crystal; symmetry; method; result
ScPt₃H; Pm3̄m, no. 221; DFT-r2SCAN; formation energy -0.79 eV per atom
LiAlSi₇As₂; C2/m, no. 12; DFT-r2SCAN; "shear modulus of elasticity 36 GPa; Young's modulus of elasticity 92 GPa"
La₃YSb₄Te₄; Pm, no. 6; r2SCAN+rVV10; volume per atom 30.5 Å³/atom
cubic BAs; F-43m; a model fitted to full electron-phonon transport (PBEsol, on bands fitted to HSE06's, with spin-orbit coupling); highest direction-averaged hole power factor (PF), modeled by a fit to full matrix elements 100 μW/(cm K²)